formula & symmetry & case & theory & remark & mean electron mass [electron masses] & expt. \\
\hline
4H-SiC & P63mc & +1.5% shear strain between [1-100] and [11-20] & MS2 & - & 0.36 & unstrained SiC (4H, P63mc): electron mass = 0.4 m_e (per valley with 3 valleys, used for Richardson constant on (0001)) \\
TiRuAl$_2$ & F$\bar{4}$3m, #216 & (111) plane strained biaxially by +0.75% & r2SCAN & - & 0.42 & - \\
Mg$_2$NiO$_3$ & P$\bar{3}$m1, #164 & - & PBEsol+SOC & - & 1.39 & - \\
FrAg2CuSe2 & C2/m & - & PBEsol & doubtful & 0.45 & - \\
C$_2$N$_2$O$_6$S$_2$ & C2/c, #15 & - & rVV10 & - & 3.10 & - \\
B$_2$Al$_3$P$_5$ & R3m, #160 & - & r2SCAN & - & 0.38 & - \\
Cs$_2$Rb$_2$AgAuP$_2$ & C2, #5 & - & TASK & - & 0.51 & - \\
ZnSnAsP & I2$_1$2$_1$2$_1$, #24 & uniaxial strain ∥ [100]: +2.4% & OFR2 & - & 0.04 & - \\
Pb$_2$SrCaS$_4$ & P2/m, #10 & - & PBEsol & - & 0.26 & - \\
Li$_5$SbO$_5$ & C2/m, #12 & lattice fixed to that of Li$_5$BiO$_5$ & r2SCAN & - & 0.55 & - \\
PtF$_4$ & I4$_1$md, #109 & uniaxial [110] strain of +1.5%, laterally clamped & HSE06 & doubtful: the cell may not be fully relaxed & 6.06 & - \\
Mg$_2$C & Fm$\bar{3}$m, #225 & (001) plane strained biaxially by -2.25% & PBEsol & - & 0.26 & - \\
C$_8$H$_{18}$As$_2$O$_4$ & C2/m, #12 & at 4 GPa & HSE06+D3 & - & 2.44 & - \\
RbAlSe$_2$O$_8$ & P$\bar{3}$m1, #164 & at 12 GPa & optB88-vdW & - & 0.53 & - \\
SrSn$_3$Ti$_4$O$_{12}$ & Amm2, #38 & uniaxial strain ∥ [010]: -0.5% & SG4 & doubtful & 1.24 & - \\
C$_4$H$_9$NO$_4$Se & Pc, #7 & (001) plane strained biaxially by -0.8% & r2SCAN+D3(BJ) & doubtful & 2.78 & - \\